Calculated properties

monoclinic Mg3Ag2Zn4 in C2/m
functional: r²SCAN
(ρλ)_max (worst transport axis): 24.1 ×10⁻¹⁶ Ω m²

monoclinic Gd3Cu2Ge4 in C2/m
functional: r²SCAN
(ρλ)_max (worst transport axis): 45.4 ×10⁻¹⁶ Ω m²
spin polarization of the current: 39 %